Computed values

Formula, Space group, System, Method, Remark, Result
"mono-Br-terminated Ge(111), one Br per top-layer Ge", -, "etch step (*Ge)3GeBr + H2O(g) → (*Ge)2GeBr(OH) + *GeH (H2O breaking the Ge-Ge back bond), periodic surface cell, 1.25 nm² in area", transition-state theory on RPBE//r²SCAN+rVV10, r2SCAN+rVV10 missed its lab check on barriers, "log10 of the rate of crossing the barrier in s⁻¹ (from the gas at 1 Torr, per free site, 25 °C) -49.3; log10 of the rate of crossing the barrier in s⁻¹ (from the gas at 1 Torr, per free site, 250 °C) -27.2; log10 of the rate of crossing the barrier in s⁻¹ (from the gas at 1 Torr, per free site, 600 °C) -15.3"
an O vacancy with added H near the interface of amorphous HfO2 on monolayer MoS2, -, 1.1 Å into the amorphous HfO2 from interface 1, r²SCAN+rVV10, one site in one model; the defect moves or rebonds away from this site; a lower structure may be missing; the passivant doesn't stay bonded at the defect; includes a wider rearrangement of the stack; not checked against measurements, binding energy (positive if bound) relative to interstitial H 5.4 Å into the amorphous HfO2 (Fermi level at the VBM of monolayer MoS2) -0.26 eV; binding energy (positive if bound) relative to interstitial H 5.4 Å into the amorphous HfO2 (Fermi level at mid-gap of monolayer MoS2) -0.26 eV; binding energy (positive if bound) relative to interstitial H 5.4 Å into the amorphous HfO2 (Fermi level at the CBM of monolayer MoS2) -0.26 eV
"Cl-Si(100) surface (2×1, 1 Cl on each dimer atom)", -, "etch step (*Si)2(*SiCl)SiCl + HCl(g) → (*Si)(*SiCl)SiCl2 + *SiH (HCl breaking the Si-Si back bond; doped with P; P in place of a subsurface Si, two bonds from the site), simulation box with 1.18 nm² in-plane area", RPBE//r²SCAN+rVV10, "not checked against measurements; a state is metallic, and so sensitive to the k-mesh", "adsorption energy before reaction (negative if bound) 0.06 eV; reaction energy (from the separated reactants to the product, at the best site found) 0.90 eV"
amorphous phase of In-Ga-Zn-O with 5:1:6 cation stoichiometry, -, "In atom (bonded to 5 O at 2.08 to 2.19 Å) (the lower in coupling of 2 such), non-defective cell, melt-quench realization 6", r²SCAN with semicore states, "such values missed their lab check, which had only other elements; a learned potential made the glass", quadrupole coupling C_Q of ¹¹⁵In 53 MHz
B interstitial located at the Sigma 11 (113)[1-10] symmetric tilt boundary in fluorite CoSi2, -, Γ = 1/0.94 atoms/nm², RPBE, not checked against measurements; it's nearly two separate defects in one place, "segregation energy from its most stable form, which pushes one Co off its site into an interstice, in bulk CoSi2 (negative if bound) (most stable site) -0.18 eV"
hafnon (hafnium silicate), -, "Cu at the Hf position (CuHf), spin-polarized, total moment 2 μB at charge state -1 and 1 μB at charge state -2", r²SCAN, this method missed its lab check, transition level above valence band (-1/-2) 1.39 eV; transition level below conduction band (-1/-2) 4.60 eV
wurtzite AlN, P63mc, "S on N's site, net spin 0 μB at charge +1 and 1 μB at charge 0", DD-r²SCAN, "from an extrapolated curve; such barriers missed their lab check, and real ones can be far lower", classical capture barrier from the configuration-coordinate curves (electron capture at charge +1) 0.04 eV; Marcus capture barrier (electron capture at charge +1) 0.05 eV
HF-assisted H2O2 oxidation of the Si-Si bond of the Si model cluster SiH2F-SiH3 in aqueous solution, -, "3 additional explicit water molecules, 1 M preassociated etchant, single-step oxidation", ωB97M-V/SMD//B3LYP-D4, this method missed its lab check, gas-phase electronic part of the Gibbs energy barrier at 25 °C 60.7 kJ/mol; continuum solvation part of the Gibbs energy barrier at 25 °C -34.2 kJ/mol; zero-point part of the Gibbs energy barrier at 25 °C 1.3 kJ/mol; thermal enthalpy part of the Gibbs energy barrier at 25 °C 0.3 kJ/mol; entropic (-TΔS) part of the Gibbs energy barrier at 25 °C 48.4 kJ/mol
HfS2 in space group P-3m1 doped to 1.7×10²¹ cm⁻³ with Ta on the Hf sublattice (11.1% of sites), -, "layered crystal in bulk form, ordered neutral dopants, lattice vectors from the r2SCAN+rVV10-relaxed undoped crystal", r²SCAN on r²SCAN+rVV10 geometries, the same calculation in HSE06 missed its lab check, change from spin-orbit coupling in the optical effective mass (undoped host with as many electrons in rigid bands) 0.0 %
H transfer from adsorbed CH3CHCH3 to the Mo/Si-terminated tetragonal MoSi2(110) surface to give CH3CCH3* and H*, -, -, rev-vdW-DF2, -, C-H distance in the transition state (breaking bond) 1.86 Å; magnitude of the transition state's imaginary frequency (rigid slab) 571 cm-1; net Bader charge on the adsorbate in the transition state -0.94 e; zero-point correction to the forward barrier -0.15 eV
gas-phase acac/silyl exchange Rh(acac)(cod) + SiH2Cl2 → Rh(SiHCl2)(cod) + Hacac, -, "Hacac: acetylacetone (enol), acac: acetylacetonate, cod: 1,5-cyclooctadiene", ωB97X-D3(BJ), -, "transition-state entropy at 298 K and 1 bar (relative to the separated reactants, singlet path, step 1 of 2) -186.4 J/(mol K); zero-point contribution to the transition-state enthalpy (relative to the separated reactants, singlet path, step 1 of 2) 4.5 kJ/mol"
Rh–acac bond scission in Rh(acac)(CO)2* yielding Rh(CO)2* + acac* on Rh(211) precovered by 11.2 B per nm², -, "1.78 nm² cell, acac: acetylacetonate", RPBE//rev-vdW-DF2, "the surface itself rearranges; no saddle, and the path may rise further", energy of the proposed path's top above the adsorbed reactant 0.97 eV
Si_Mo in a-Mo2C, -, averaged over sites, r²SCAN, not checked against measurements; a learned potential made the glass, substitution energy (against bulk Si and bulk Mo) 0.13 eV
TiN, Fm-3m, "interstitial P, most stable site, P takes a site of N and pushes that atom out, P next to 6 Ti and 2 N, host N displaced off the lattice sites, P taken from PH3 with release of H2", r²SCAN+rVV10 on rescaled r²SCAN geometries, "not checked against measurements; the small cell strains the interstitial, raising its energy", solution energy (without zero-point energy) 8.36 eV; solution energy (with zero-point energy from r2SCAN) 8.21 eV
amorphous oxide of In and Ga in the atomic ratio 2:1, -, "O atom (bonded to 3 In and 1 Ga at 2.08 to 2.22 Å), non-defective cell, melt-quench realization 6", r²SCAN with semicore states, such values missed their lab check; a learned potential made the glass, quadrupole coupling C_Q of ¹⁷O 1.23 MHz
monoclinic HfO2, P21/c, "Ir on Hf's site, charge -2, spin 1/2, about C1 symmetry, nucleus: O with 1 Ir at 1.93 Å and 2 Hf at 2.01 to 2.12 Å, 1.93 Å from the atom with the most spin", DD-PBE0 on HSE06 geometries, this charge is never the stable one, isotropic ¹⁷O hyperfine coupling a -3.29 MHz; axial ¹⁷O hyperfine coupling b (A∥ = a + 2b) -15.3 MHz; quadrupole coupling eQVzz/h of ¹⁷O -3.46 MHz; net spin on the atom (in its Voronoi cell) 0.093 electrons